crystal, space group, theory, Voigt–Reuss–Hill shear modulus [GPa], Young's modulus (Voigt–Reuss–Hill average) [GPa], ν_VRH, empirical-model Hv [GPa]
Ga2AlAsSb2, Cmc21, PBEsol+D3(BJ), 32.05, 81.76, 0.275, 4.840